{"compound": "amorphous Ga-Zn oxide (Ga:Zn = 1:5)", "system": "Zn atom (bonded to 4 O; 3.13 Å from the defect) at an O vacancy (charge 0; the missing O was bonded to 5 Zn; nearest metals Zn at 1.9 Å, Zn at 2.0 Å, Zn at 2.1 Å, Zn at 2.4 Å and Zn at 2.6 Å)", "method": "LAK on r2SCAN geometries", "remark": "such values missed their lab check; a learned potential made the glass", "⁶⁷Zn C_Q [MHz]": 20.6}